Computed values

BeTe (space group F-43m), in shear on (111) along [1-10], other stresses relaxed by RPBE (remark: not checked against measurements) -> critical engineering shear strain at the stress peak 36.8 %
indium mononitride (space group P63mc), wurtzite structure, in shear on (0001) along [1-100], other stresses relaxed by r2SCAN meta-GGA (remark: not checked against measurements) -> critical engineering shear strain at the stress peak 33.5 %
hafnium(IV) oxide (space group Pca21), polar orthorhombic structure, axes b < c < a, in shear on (001) along [100], other stresses relaxed by DFT (PBEsol) (remark: not checked against measurements; the functionals may not fail in the same way) -> critical engineering shear strain at the stress peak 7.9 %
AlTi2C (space group P63/mmc), MAX-phase structure, in shear on (0001) along [2-1-10], other stresses relaxed by r2SCAN meta-GGA (remark: not checked against measurements) -> critical engineering shear strain at the stress peak 14 %
trinickel aluminide (space group Pm-3m), L12 structure, in shear on (111) along [1-10], other stresses relaxed by RPBE (remark: not checked against measurements) -> critical engineering shear strain at the stress peak 13.1 %